formula	symmetry	case	theory	surface energy per unit area [J m⁻²]
ordered Hf0.875Zr0.125O2	P1, #1	(100)-oriented surface	r²SCAN	1.45
Ta2Ge	I4/mcm, #140	(211)-oriented surface	r²SCAN	2.18
LiSrPd2As2	P-3m1, #164	(11-22)-oriented surface	r²SCAN	0.83
niccolite (nickel arsenide)	-	(11-24)-oriented surface, non-spin-polarized	PBEsol	1.13